Computed values

zinc-blende SiGe
functional: GFN1-xTB (tight binding)
bulk modulus K: 76 GPa

SbGe2BiSe5 in P3m1, #156
functional: rev-vdW-DF2
ΔEf: -0.3 eV per atom